{"formula": "ScPtCo2", "sg": "P4/mmm, no. 123", "case": "spins up-down-up-down", "xc": "PBEsol", "net magnetic moment [μB per atom]": 0.00}
{"formula": "FrK2NbO4", "sg": "I-42m, no. 121", "xc": "PET-MAD-S 1.6 (machine-learned potential)", "bulk modulus [GPa]": 35}